Crystal & Case & Functional & Remark & I 3d5/2 BE (vs. EF, one-point calibration to experiment) [eV] \\
\hline
clean NiSi(010) slab (Miller indices referred to the Pnma cell with b shortest) & I atom (bonded to 2 Ni of the surface) of reacted HfI4 (split into HfI2 (on Ni and Si), I (on Ni) and I (on Si)), surface concentration Γ = 0.89 nm⁻² & r2SCAN ΔSCF on r2SCAN+rVV10 geometries & its lab check passed, but had no case like this; the thin slab distorts; the surface is metastable, as it has a lower form; other products may be lower & 618.86 \\